Q: What does HSE06-D3(BJ) on r2SCAN+rVV10 geometries give for one molecule of HF on a suspended single-layer h-BN nanosheet with a V_6 pore (one hexagon removed) whose 6 edge atoms are each decorated with one H (in the van der Waals well)?
A: The calculated E_gap(Γ) for a sheet supercell of 72 atoms is 5.64 eV.